First-principles data

| compound | symmetry | system | method | remark | result |
|---|---|---|---|---|---|
| Mg2Cd3Se3Te2 | R3m | - | DFT-r2SCAN | - | electron effective mass m* 0.13 m₀ |
| LiAgNaTaTe4 | No. 16 | using the LiAgCuTaTe4 cell parameters | DFT-r2SCAN | doubtful | electron effective mass m* 1.61 m₀ |
| C9Fe3O9Te2 | No. 2 | - | rMS-RPBEl | - | electron effective mass m* 5.11 m₀ |
| Sr2TeCl2 | No. 166 | - | DFT (LDA) | - | formation enthalpy -2.29 eV atom⁻¹ |
| Sr2AgBi | P4/mmm | started as P4/mmm (form 2) | rSCAN | - | N(E) within ~0.2 eV of EF 0.300 states/eV per atom; ⟨vF⟩ 5.412 10⁵ m/s |
| C10H4N2S2 | P21/c | +3% biaxial strain in the (010) plane, other dimensions held | r²SCAN+D3(BJ) | - | orientationally averaged effective hole mass (harmonic average) 3.047 m₀ |
| AgCu8 | R-3 | - | PET-OMat-S (machine-learned potential) | without LO-TO splitting | highest optical phonon frequency at Γ 220 1/cm |
| strontium chromium oxide (SrCrO2) | No. 123 | (100) plane strained biaxially by +2% | PBEsol+U | doubtful: the result may have an error that comes from the set-up or the analysis | largest single-site spin moment (m_max) 2.913 Bohr magnetons |